First-principles data

powellite (calcium molybdate), ion: Cu, by: interstitial, directions: 1; r2SCAN (on a learned potential's structures, which DFT didn't relax again where its forces were small, with any size correction from that potential's own relaxations); migration barrier for interstitial Cu along the easiest path: 1.12 eV
BC2TiV2 (Cmcm); r²SCAN; net magnetic moment: 0.00 μB/atom
CoGa2Ru(210) slab (Fm-3m); r²SCAN; work function: 4.48 eV
MoPt3 (I4/mmm); r²SCAN; density: 18.63 g/cm³; energy above competing phases: 34 meV/atom; cohesive energy: 5.95 eV/atom; states at Fermi level: 0.66 per eV per atom
Ca15O16Ru (Im-3m); r²SCAN; density: 3.71 g/cm³; energy above competing phases: 48 meV/atom; cohesive energy: 5.62 eV/atom
Ac2CoHfO6 (P21/c); r2SCAN+U; calculated band gap: 3.50 eV
O8S2Si (P21/c); HSE06; formation energy: -1.55 eV/atom
CaMgS4Si (Pnma); r²SCAN; calculated band gap: 3.66 eV
β-germanium diselenide(001) slab (P21/c); r2SCAN+rVV10; semilocal electron affinity: 4.05 eV; semilocal ionisation energy: 5.88 eV
Tl5Nb3Se6 (P31m); r2SCAN+rVV10; volume: 25.7 Å³/atom
Hf6In3N4 (R3m); r²SCAN; density: 11.99 g/cm³; energy above competing phases: 66 meV/atom; cohesive energy: 6.20 eV/atom; states at Fermi level: 0.41 per eV per atom
Be2CaO4Sr (I-4); r2SCAN+rVV10; shear modulus: 58 GPa; Young's modulus: 153 GPa
PdScZr (P4/nmm); r²SCAN; formation energy: -0.54 eV/atom
Be4MoN4 (P63mc), start: r²SCAN; G0W0 from r2SCAN; least direct gap by G0W0 from r2SCAN: 2.34 eV; excess of the least direct gap over the band gap by G0W0 from r2SCAN: 0.08 eV
GaO3Sc (C2/m); a fit to the RPA's screening (on r2SCAN's bands); inverse range of the screening: 1.44 Å⁻¹
Cu7NiO8 (P4/mmm); r2SCAN+U; volume: 10.0 Å³/atom
BaCa4Ru8Si8Sr (P4/mmm); r²SCAN; volume: 19.6 Å³/atom
LaNb3O9 (Pnma), (011) surface; r²SCAN (remark: perhaps lowered by a distortion); surface energy: 1.04 J/m2
Na7Y2(P3O10)(P2O7)2 (P2/c); r²SCAN; calculated band gap: 5.66 eV
Ga2Ir5Ta (I4/mmm); r²SCAN; volume: 14.4 Å³/atom
CoPdPt (P-3m1); r²SCAN; shear modulus: 84 GPa; Young's modulus: 223 GPa
ilmenite-type potassium metaantimonate; rev-vdW-DF2; density: 4.44 g/cm³; energy above competing phases: -84 meV/atom
GeSi4Th2Y(010) slab (Cmcm); RPBE; adsorption energy of whole N2 in RPBE: -0.26 eV
AsS3(0001) slab (R-3c); r2SCAN+rVV10; ionization energy: 5.80 eV